Simulation summary

crystal  symmetry  theory  G$_{H}$ [GPa]  isotropic Young's modulus in the Voigt–Reuss–Hill (VRH) scheme [GPa]  highest Γ-point phonon frequency of the simulation cell [1/cm]  ΔE$_{mix}$ vs. P$\bar{3}$m1 Ba$_{2}$SH$_{2}$ and P$\bar{3}$m1 Sr$_{2}$SH$_{2}$ [meV atom⁻¹]  ν$_{VRH}$  v$_{L}$ (polycrystal) [km/s]
BaSrSH$_{2}$  C2/m  PET-MAD-S 1.6 (machine-learned potential)  30.63  73.56  906.2  11.42  0.201  4.701